PBEsol on HSE06 geometries gives F on O's site next to Si on Ge's site in alpha-quartz GeO2 (P3121) (charge 0, spin 1/2, about C1 symmetry, nucleus: F with 1 Si at 1.60 Å, part of the defect, 2.54 Å from the atom with the most spin) (remark: this charge is never the stable one) a Voronoi atomic spin population ρ of 0.087 electrons.